Calculated properties

parkerite-type Bi<sub>2</sub>Rh<sub>3</sub>S<sub>2</sub> / r2SCAN / formation energy: -0.4 eV per atom
tetragonal La<sub>3</sub>Lu (I4/mmm) / r2SCAN / magnetic moment: 0.0 μB per atom
hexagonal Ac<sub>2</sub>INi<sub>2</sub> (P-6m2) / r²SCAN+rVV10 / magnetic moment: 0.0 μB per atom
β-NbO<sub>5</sub>P (Pnma) / r2SCAN (remark: without LO-TO splitting) / highest zone-center phonon: 1220 cm⁻¹